DFT results

We ran PBE on ZnAlGaSe4 (No. 82) and found that its elastic tensor component C33 is 60.93 GPa, its elastic tensor component C44 is 32.50 GPa, its highest zone-center phonon frequency of the computed cell is 351.5 cm-1, its ΔH_mix relative to ZnAl2Se4 (I-4) and ZnGa2Se4 (I-4) is 1.341 meV per atom, its polycrystalline Poisson's ratio ν (Hill average) is 0.237 and its longitudinal wave velocity of the polycrystalline aggregate is 3.898 km s⁻¹.
We ran PBE on MgScGaO4 (No. 160) and found that its elastic tensor component C33 is 226.9 GPa, its elastic tensor component C44 is 74.18 GPa, its polycrystalline Poisson's ratio ν (Hill average) is 0.311, its longitudinal wave velocity of the polycrystalline aggregate is 7.695 km s⁻¹, its transverse sound velocity v_t of the polycrystalline aggregate is 4.029 km s⁻¹ and its θ_D from elastic constants is 592.6 K.
We ran PBE+D3(BJ) on Ga2TeSe (P3m1) and found that its elastic tensor component C33 is 35.22 GPa, its elastic tensor component C44 is 11.23 GPa, its polycrystalline Poisson's ratio ν (Hill average) is 0.244 and its hole effective mass (harmonic mean over directions) is 0.175 m_0.
We ran PBE on LuSiGeNbO8 (No. 119) and found that its elastic tensor component C33 is 403.5 GPa, its elastic tensor component C44 is 85.91 GPa, its highest zone-center phonon frequency of the computed cell is 994.6 cm-1, its ΔH_mix relative to LuSi2NbO8 (I-4m2) and LuGe2NbO8 (I-4m2) is -2.198 meV per atom, its polycrystalline Poisson's ratio ν (Hill average) is 0.301 and its longitudinal wave velocity of the polycrystalline aggregate is 7.197 km s⁻¹.
When GaAl4P2Sb3 (No. 160) is calculated with PBEsol, the elastic tensor component C33 is 126.1 GPa, the elastic tensor component C44 is 29.43 GPa, the polycrystalline Poisson's ratio ν (Hill average) is 0.271, the Vickers hardness (empirical model) is 5.147 GPa, the longitudinal wave velocity of the polycrystalline aggregate is 5.238 km s⁻¹ and the transverse sound velocity v_t of the polycrystalline aggregate is 2.937 km s⁻¹.
We ran PBE on AlInGa2O6 (No. 146) and found that its elastic tensor component C33 is 291.0 GPa, its elastic tensor component C44 is 72.00 GPa, its highest zone-center phonon frequency of the computed cell is 648.2 cm-1, its ΔH_mix relative to AlGa3O6 (R3) and AlIn3O6 (R3) is 12.79 meV per atom, its polycrystalline Poisson's ratio ν (Hill average) is 0.298 and its longitudinal wave velocity of the polycrystalline aggregate is 7.054 km s⁻¹.
We ran PBE on TaRuN (No. 129) and found that its elastic tensor component C33 is 414.1 GPa and its elastic tensor component C44 is 131.0 GPa.
We ran PBEsol on InGa3C3 (P-6m2) and found that its elastic tensor component C33 is 245.1 GPa and its elastic tensor component C44 is 6.86 GPa.
When BaNb2O6 (No. 162) is calculated with r²SCAN, the elastic tensor component C33 is 91.50 GPa, the elastic tensor component C44 is 29.27 GPa, the highest zone-center phonon frequency of the computed cell is 750.6 cm-1, the polycrystalline Poisson's ratio ν (Hill average) is 0.332, the longitudinal wave velocity of the polycrystalline aggregate is 5.336 km s⁻¹ and the transverse sound velocity v_t of the polycrystalline aggregate is 2.677 km s⁻¹.
We ran rev-vdW-DF2 on Sn5SiGe6 (No. 156) and found that its elastic tensor component C33 is 89.71 GPa, its elastic tensor component C44 is 24.61 GPa, its polycrystalline Poisson's ratio ν (Hill average) is 0.252 and its Vickers hardness (empirical model) is 4.016 GPa.
We ran GFN1-xTB (tight binding) on NbW2MoSe8 (P-6m2) and found that its elastic tensor component C33 is 86.70 GPa, its elastic tensor component C44 is 8.06 GPa and its polycrystalline Poisson's ratio ν (Hill average) is 0.282.
When BPS4 (No. 82) is calculated with PBEsol, the elastic tensor component C33 is 68.20 GPa, the elastic tensor component C44 is 45.95 GPa, the highest zone-center phonon frequency of the computed cell is 673.3 cm-1, the polycrystalline Poisson's ratio ν (Hill average) is 0.209, the longitudinal wave velocity of the polycrystalline aggregate is 5.506 km s⁻¹ and the transverse sound velocity v_t of the polycrystalline aggregate is 3.340 km s⁻¹.